First-principles data

When a neutral Ga-on-Al antisite (site 1 of 3) in YGaAl6N8 in P-42m (32-atom cell, from the pure elements) is calculated with r2SCAN+D3(BJ)-ATM (remark: doubtful: it includes the strain energy of another functional's geometry), the formation energy is 1.84 eV.
When a Cs2K2O4Os(010) slab in C2/m (d_slab = 9.6 Å) is calculated with hybrid DFT (HSE06), the magnetization M is 0.22 Bohr magnetons per atom.
When an As2Mg2Sr(11-20) slab in P-3m1 (d_slab = 13.2 Å) is calculated with DFT (r2SCAN), the surface formation energy is 0.87 J/m2.
We ran DFT (r2SCAN) on an IrN2(010) slab in P2_1/c (d_slab = 9.8 Å) and found that its surface formation energy is 2.52 J/m2.